Simulation summary

* amorphous InGaZnO4, O atom (bonded to 1 In, 1 Ga and 2 Zn; 3.28 Å from the defect) at an O vacancy (charge 0; the missing O was bonded to 2 Ga and 2 Zn; nearest metals Ga at 1.4 Å, Zn at 1.6 Å, Zn at 2.3 Å, Ga at 2.4 Å and Zn at 3.5 Å): LAK on r2SCAN geometries (remark: such values missed their lab check; a learned potential made the glass) ¹⁷O C_Q 2.40 MHz